Calculated properties

## ScAuAl (space group P6̄2c)
PBEsol, Reuss's bound at 300 K results
BR (300 K, PBEsol): 110.1 GPa

## ScCuAl (space group P6̄2m)
PBEsol, Reuss's bound at 300 K results
BR (300 K, PBEsol): 99 GPa

## HoRu₂Si₂ (space group I4/mmm)
PBEsol, Reuss's bound at 300 K results
BR (300 K, PBEsol): 162 GPa

## YPt4Ge12 (space group Im-3)
PBEsol, Reuss's bound at 300 K results
BR (300 K, PBEsol): 113 GPa

## LiW2O6 (space group Immm)
PBEsol, Reuss's bound at 300 K results
BR (300 K, PBEsol): 107.4 GPa

## Cu₂ZnGa (space group Pmmn)
PBEsol, Reuss's bound at 300 K results
BR (300 K, PBEsol): 119.5 GPa

## Ho₂MgZrAs₄ (space group P4/mmm)
PBEsol, Reuss's bound at 300 K results
BR (300 K, PBEsol): 85.1 GPa

## HoAl2 (space group Fd-3m)
PBEsol, Reuss's bound at 300 K results
BR (300 K, PBEsol): 83 GPa

## RaZrO₃ (space group Pm3̄m)
PBEsol, Reuss's bound at 300 K results
BR (300 K, PBEsol): 155 GPa

## Li₂Ti₃CuBi₃ (space group P6₃/mcm)
PBEsol, Reuss's bound at 300 K results
BR (300 K, PBEsol): 70.4 GPa

## ErCuP₂ (space group Pnma)
PBEsol, Reuss's bound at 300 K results
BR (300 K, PBEsol): 108 GPa

## ErMg₂ (space group P6₃/mmc)
PBEsol, Reuss's bound at 300 K results
BR (300 K, PBEsol): 43.2 GPa

## Ti₂CH (space group P3m1)
PBEsol, Reuss's bound at 300 K results
BR (300 K, PBEsol): 160 GPa

## SrPt2Cd4 (space group P42/mnm)
PBEsol, Reuss's bound at 300 K results
BR (300 K, PBEsol): 77.6 GPa

## Sr4LaRh6P6 (space group Im-3m)
PBEsol, Reuss's bound at 300 K results
BR (300 K, PBEsol): 112 GPa

## Al₃B₄N (space group Cm)
PBEsol, Reuss's bound at 300 K results
BR (300 K, PBEsol): 168 GPa